DFT results

Q: What does VASP (PBEsol, Makov-Payne) give for lone Zr in HfO2, 2 nm on 1.25 nm of SiO2?
A: The binding energy (BE) is 0.000 eV, the threshold drift as log₁₀(ΔVTH/1 mV) is -0.784, the log₁₀ of the leakage current density through the gate stack in A/cm² is -2.70 and the log₁₀ RTN (µV) is 1.88.